Simulation summary

compound & space group & functional & result \\
\hline
RaSnF4 & P4/nmm & r2SCAN+rVV10 & field gradient Vzz (Ra) 0.96 ×10²¹ V/m²; field gradient's asymmetry (Ra) 0.00; field gradient Vzz (Sn) -25.0 ×10²¹ V/m²; field gradient's asymmetry (Sn) 0.00 \\
K$_{3}$La$_{2}$CeTe$_{6}$ & C2/m & hybrid DFT (HSE06) & calculated band gap 2.19 eV \\